DFT results

When KCdAs in P4/nmm (temperature: 300, doping: 20) is calculated with DFT (r2SCAN), the n-type Fermi surface complexity factor N$_v$*K* at 10²⁰ cm⁻³ and 300 K is 2.0, the best-to-worst-axis S²σ ratio at 300 K, at the electron concentration that maximises the best-axis S²σ is 1.3, the N$_v$*K* for holes (p = 10²⁰ cm⁻³, T = 300 K) is 2.6 and the best-to-worst-axis S²σ ratio at 300 K, at the hole concentration that maximizes the best-axis S²σ is 534.3.